Calculated properties

Crystal; Functional; Remark; log10 k_fwd (s⁻¹) at 200 °C; log10 k_fwd (s⁻¹) at 300 °C; log10 k_fwd (s⁻¹) at 400 °C; log10 of the backward rate constant in site⁻¹ s⁻¹ at 300 °C and unit coverages
CN(ads) → C(ads) + N(ads) on Mo(110); harmonic transition-state theory on RPBE//rev-vdW-DF2; -; -1.4; 1.2; 3.0; -3.0
conversion of the ring species cyclo[CH(O)CHCHCHCHCH]* to cyclo[CCHCH(O)CHCHCH]* with release of H* onto Ru(0001); harmonic transition-state theory on r2SCAN+rVV10//rev-vdW-DF2; the same calculation in rev-vdW-DF2 missed its lab check on barriers; 5.5; 6.9; 7.9; 8.2